aqueous Si(GeH3)(OH)2-GeH3 + HF2⁻ reaction (Si–Ge cleavage, SiGe cluster model), no further explicit waters, etchant at 1 mol/L, associative path / DLPNO-CCSD(T)/CBS//B3LYP-D4 plus ωB97M-V/SMD solvation (remark: this method missed its lab check; with so few waters the separated reactants lie too high, so the etchant seems too reactive; ωB97M-V's barriers for Ge and SiGe are far above those from measured etch rates) / activation free energy at 25 °C (largest rise from the reactants or any earlier minimum) 39.6 kJ mol⁻¹ / log10 of the pseudo-first-order Eyring rate constant per bond in s⁻¹ at 25 °C and 1 mol/L etchant 5.9
the aqueous cleavage of the Si-H bond of Si(SiH3)(OH)2-H (a cluster model of silicon) by HF, 3 further explicit waters, etchant at 1 mol/L, an alternative to the lowest path found, associative path / LC-ωPBE-D3(BJ)/SMD//B3LYP-D4 (remark: this method missed its lab check) / activation free energy at 25 °C (largest rise from the reactants or any earlier minimum) 70.7 kJ mol⁻¹